First-principles data

We ran r²SCAN ΔSCF on r²SCAN+rVV10 geometries on an F atom (bonded to Hf of the surface; accepting an H bond from O) of reacted F2 (split into 2 × F (on Hf)) on hydroxylated m-HfO₂(001) at a bridging OH coverage of 7.6 nm⁻² (coverage 0.95 per nm²) (remark: its lab check passed, but had no case like this; other products may be lower) and found that its F 1s binding energy (referenced to the vacuum level of the adsorbate-free surface, calibrated to one measured line) is 689.31 eV.
We ran HSE06 ΔSCF on r²SCAN+rVV10 geometries on a surface F atom (bonded to Al; 0.1 Å below the adsorbate-free surface's top heavy atom; F-Al 1.67 Å) beside intact adsorbed HCl on AlN(0001) with 0.75 F per top-layer Al atom (coverage 1.00 per nm²) (remark: its lab check passed, but had no case like this; the slab has an unscreened polarization field; the slab's own field lowers the top's lines by roughly 0.55 eV against the substrate's; at best metastable, as a reacted form is lower; a bond of the surface opens) and found that its F 1s binding energy (referenced to the vacuum level of the adsorbate-free surface, calibrated to one measured line) is 690.34 eV.
We ran r²SCAN ΔSCF on r²SCAN+rVV10 geometries on an F atom (in F5W; bonded to W; F-W 1.88 Å) of the adsorbed product of the step WF6 → WF5* + F* on adsorbate-free Al(111) (coverage 0.91 per nm²) (remark: its lab check passed, but had no case like this; the product may have lower forms) and found that its E_B(F 1s) (E_F = 0, calibrated to one experimental line) is 683.83 eV.
We ran PBEsol ΔSCF on r²SCAN+rVV10 geometries on an F atom (bonded to Si of the surface; 1.4 Å below the adsorbate-free surface's top heavy atom) of reacted SF4 (split into F2S (with no bond to the surface) and 2 × F (on Si)) on chlorine-passivated Si(100)-2×1 surface with a single Cl on every dimer atom (coverage 0.85 per nm²) (remark: its lab check passed, but had no case like this; other products may be lower) and found that its F 1s binding energy (referenced to the vacuum level of the adsorbate-free surface, calibrated to one measured line) is 691.41 eV.
We ran HSE06 ΔSCF on r²SCAN+rVV10 geometries on an F atom (bonded to 3 In of the surface) of reacted WF6 (split into F5W (on In and O) and F (on In)) on (111)-oriented bixbyite In₂O₃ with a bare surface (coverage 0.56 per nm²) (remark: its lab check passed, but had no case like this; other products may be lower) and found that its F 1s binding energy (referenced to the vacuum level of the adsorbate-free surface, calibrated to one measured line) is 689.51 eV.
When an F atom (bonded to C; one of 7 alike) of intact adsorbed octafluorocyclobutane on bare C54-TiSi2(001) (coverage 0.64 per nm²) is calculated with r²SCAN ΔSCF on r²SCAN+rVV10 geometries (remark: its lab check passed, but had no case like this; the thin slab distorts; the surface is metastable, as it has a lower form; at best metastable, as a reacted form is lower; a charge-transfer final state, so the main line may lie higher), the E_B(F 1s) (E_F = 0, calibrated to one experimental line) is 688.98 eV.
When an added F atom (bonded to 1 Ge at 1.77 Å; 0.8 Å into the amorphous Al2O3 from the interface) at a Ge dangling bond (backed by three Ge) with added F (charge 0; 0.4 Å into the amorphous Al2O3 from the interface) in a stack of Al₂O₃-on-germanium system with (001) substrate orientation is calculated with r²SCAN ΔSCF on HSE06 geometries (remark: atoms' shifts narrowly missed their lab check; one small model of the interface; the defect has rebonded away from its first site), the F 1s peak position in binding energy (zero at the Ge VBM, one-point experimental calibration) is 683.72 eV.
We ran PBEsol ΔSCF on r²SCAN geometries on an added F atom (bonded to 1 Al at 1.71 Å and 1 Ta at 2.18 Å with an angle of 141°; 2.0 Å into the amorphous Al2O3 from the electrode's outer plane) at interstitial F (2.0 Å into the amorphous Al2O3 from the electrode's outer plane) in a stack of amorphous Al₂O₃ sandwiched between TaN(001) electrodes with 4.8 additional O atoms/nm² (remark: atoms' shifts narrowly missed their lab check; one small model of the interface; the stack has a lower, rebuilt form; the oxide's binding energies are probably too high) and found that its F 1s core-electron binding energy (CEBE) from the Fermi level, with one-line calibration to experiment is 686.23 eV.
When a surface F atom (bonded to Zn, and to Al of the adsorbate; 0.1 Å below the adsorbate-free surface's top heavy atom) beside reacted AlMe2Cl (split into C2H6Al (on F, O and Zn) and Cl (on Zn)) on fluorinated wurtzite ZnO(101̄0) slab, 11.9 F per nm² (coverage 0.75 per nm²) is calculated with PBEsol ΔSCF on r²SCAN+rVV10 geometries (remark: its lab check passed, but had no case like this; the surface is metastable, as it has a lower form; other products may be lower), the F 1s binding energy (referenced to the vacuum level of the adsorbate-free surface, calibrated to one measured line) is 691.80 eV.
When an F atom (in BF2; bonded to B) of reacted BF3 (split into BF2 (on N and Si) and F (on Si)) on bare β-Si₃N₄ (0001) surface (coverage 0.67 per nm²) is calculated with HSE06 ΔSCF on r²SCAN+rVV10 geometries (remark: its lab check passed, but had no case like this; the surface is metastable, as it has a lower form; other products may be lower), the F 1s binding energy (referenced to the vacuum level of the adsorbate-free surface, calibrated to one measured line) is 693.74 eV.
We ran RPBE ΔSCF on r²SCAN+rVV10 geometries on an F atom (bonded to Si) of intact adsorbed SiF2 on adsorbate-free Mo(110) (coverage 0.89 per nm²) (remark: its lab check passed, but had no case like this) and found that its E_B(F 1s) (E_F = 0, calibrated to one experimental line) is 685.36 eV.
When an F atom (in a molecule with no bond to the surface; bonded to Si; accepting an H bond from O) of intact adsorbed SiMe3F on amorphous SiO₂ surface at a coverage of 4.1 OH per nm² (coverage 0.69 per nm²) is calculated with PBEsol ΔSCF on r²SCAN+rVV10 geometries (remark: its lab check passed, but had no case like this; one small patch, and a learned potential made the glass; the surface is metastable, as it has a lower form), the F 1s binding energy (referenced to the vacuum level of the adsorbate-free surface, calibrated to one measured line) is 691.60 eV.
We ran PBEsol ΔSCF on HSE06 geometries on an added F atom (bonded to 1 Si at 1.59 Å; 0.9 Å into the amorphous SiO2 from the Si/SiO2 interface at the channel's lower face) at a Si dangling bond (backed by two Si and one O) with added F (charge 0; 0.2 Å into the amorphous SiO2 from the Si/SiO2 interface at the channel's lower face) in a stack of La-doped HfO2/SiO2 on Si(001) (remark: atoms' shifts narrowly missed their lab check; one small model of the interface) and found that its F 1s peak position in binding energy (zero at the Si VBM, one-point experimental calibration) is 685.66 eV.
When an F atom (bonded to Si; F-Si 1.63 Å) of intact adsorbed SiF4 on clean (1̄11)-oriented monoclinic ZrO₂ surface (coverage 0.75 per nm²) is calculated with HSE06 ΔSCF on r²SCAN+rVV10 geometries (remark: its lab check passed, but had no case like this; at best metastable, as a reacted form is lower), the F 1s binding energy (referenced to the vacuum level of the adsorbate-free surface, calibrated to one measured line) is 690.45 eV.
When an F atom (bonded to Si, and to Ta of the surface; one of 3 alike) of intact adsorbed SiF4 on bare cubic TaN(100), distorted (coverage 0.65 per nm²) is calculated with PBEsol ΔSCF on r²SCAN+rVV10 geometries (remark: its lab check passed, but had no case like this; the thin slab distorts; the surface is metastable, as it has a lower form; partly dissociated, with a bond stretched by over 18%; the slab is probably too thin, so it may be 0.4 eV off), the E_B(F 1s) (E_F = 0, calibrated to one experimental line) is 685.79 eV.
When an F atom (in F6Mo; bonded to Mo; one of 4 alike) of reacted MoF6 (split into F5MoO (with O from the slab, on Ga) and F (on Ga)) on OH-covered β-Ga₂O₃(010) (terminal hydroxyl density 5.8 nm⁻², bridging hydroxyl density 5.8 nm⁻²) (coverage 0.73 per nm²) is calculated with HSE06 ΔSCF on r²SCAN+rVV10 geometries (remark: its lab check passed, but had no case like this; other products may be lower), the F 1s binding energy (referenced to the vacuum level of the adsorbate-free surface, calibrated to one measured line) is 689.77 eV.
When an F atom (bonded to C) of intact adsorbed CF2 on Ru(0001) slab with an ordered (2×2) overlayer of O adatoms in threefold hcp positions (¼ monolayer) (coverage 0.99 per nm²) is calculated with r²SCAN ΔSCF on r²SCAN+rVV10 geometries (remark: its lab check passed, but had no case like this; at best metastable, as a reacted form is lower), the E_B(F 1s) (E_F = 0, calibrated to one experimental line) is 685.85 eV.
We ran PBEsol ΔSCF on r²SCAN+rVV10 geometries on an F atom (bonded to C; one of 3 alike) of intact adsorbed CF3COOH on adsorbate-free W(110) (coverage 0.88 per nm²) (remark: its lab check passed, but had no case like this) and found that its E_B(F 1s) (E_F = 0, calibrated to one experimental line) is 687.69 eV.
When an added F atom (bonded to 1 H at 1.08 Å; 1.3 Å into the amorphous SiO2 from the interface) at an S vacancy with added 2 F (charge -1; spin moment 1 μB; 0.7 Å into the monolayer MoS2 from the interface) in a stack of single-layer MoS₂ with an amorphous SiO₂ overlayer is calculated with HSE06 ΔSCF on HSE06+D3(BJ) geometries (remark: atoms' shifts narrowly missed their lab check; one small model of the interface; the mean of any spin-split line; includes a wider rearrangement of the stack; atoms move off their sites), the F 1s binding energy referenced to the valence band maximum of monolayer MoS₂, single-line calibrated is 682.08 eV.
We ran HSE06 ΔSCF on r²SCAN+rVV10 geometries on an F atom (in F4S, which has no bond to the surface; bonded to S; accepting an H bond from O; one of 2 alike) of reacted SF6 (split into F4S (with no bond to the surface) and 2 × F (on Si)) on Si₀.₅Ge₀.₅(100) with Si–OH and Ge–H on every dimer, alternating sides along the dimer row (coverage 0.82 per nm²) (remark: its lab check passed, but had no case like this; one random arrangement of the alloy; other products may be lower; less sure, as electrons probably drifted into a level that the hole pulls down) and found that its F 1s binding energy (referenced to the vacuum level of the adsorbate-free surface, calibrated to one measured line) is 689.95 eV.